First-principles data

Within HSE, monoclinic TiV2Cl6 [C2/m, no. 12] is found to have a calculated band gap of 2.73 eV.
C14H18Br2N2Pd [P-1] was studied in r2SCAN+rVV10, where its ∂Eg/∂p equals 29.4 meV/GPa, its calculated band-gap deformation potential dE_g/d ln V equals -0.34 eV, its calculated V(∂Eg^dir/∂V) equals -0.51 eV and its incompressibility K equals 11.4 GPa.
monoclinic C14H12O8SZn [P2/c, no. 13] was studied in r2SCAN+rVV10, where its b-axis hole mass mh,b equals 2.1 m₀.
Within r²SCAN, rhombohedral WTeO6 [R-3, no. 148] is found to have an average Bader volume per W atom of 8.5 Å3, an average Bader volume per Te atom of 8.1 Å3 and an average Bader volume per O atom of 13.5 Å3.
Sc3Zr3NiTe2 [P-62m] was studied in r²SCAN, where its average volume per atom equals 21.6 Å3/atom.
monoclinic C13H9CoNO5 [C2/c, no. 15] was studied in r2SCAN+rVV10, where its ∂Eg/∂p equals -72.2 meV/GPa, its calculated band-gap deformation potential dE_g/d ln V equals 1.63 eV, its calculated V(∂Eg^dir/∂V) equals 1.62 eV, its logarithmic volume derivative of the magnetic moment equals -0.01 and its incompressibility K equals 22.6 GPa.
tetragonal Sc2NiAu [P4/mmm, no. 123] was studied in r²SCAN, where its real part of the dielectric function at 633 nm equals -0.63 and its Im(ε) at 633 nm equals 6.4.
orthorhombic MnTaV2O8 [Cmmm, no. 65] was studied in r2SCAN+U, where its Mn-site Vzz equals 4.72 ×10²¹ V/m², its ηQ(Mn) equals 0.14, its Mn NQCC (absolute value) equals 37.6 MHz, its maximum manganese nuclear quadrupole resonance (NQR) frequency equals 11.3 MHz, its Ta-site Vzz equals -17.8 ×10²¹ V/m² and its ηQ(Ta) equals 0.69.
monoclinic Ca4RhPd [C2/c, no. 15] was studied in r²SCAN, where its interband contribution to ε2 at 0.5 eV equals 58, its interband contribution to ε2 at 0.75 eV equals 43, its interband contribution to ε2 at 1 eV equals 31, its interband contribution to ε2 at 1.25 eV equals 21, its interband contribution to ε2 at 1.5 eV equals 17 and its interband contribution to ε2 at 2 eV equals 10.
Within r2SCAN+rVV10, triclinic Ag2AsCl5 [P1, no. 1] is found to have a hull distance of 60 meV per atom, a cohesive energy of 2.72 eV per atom and a D_calc of 3.99 g cm⁻³.
Within r²SCAN, orthorhombic HoRuB4 [Pbam, no. 55] is found to have an average Bader volume per Ho atom of 13.0 Å3, an average Bader volume per Ru atom of 13.8 Å3 and an average Bader volume per B atom of 8.3 Å3.
Within r²SCAN, hexagonal HfSbH [P-6m2, no. 187] is found to have an electron band mass of 0.48 m₀.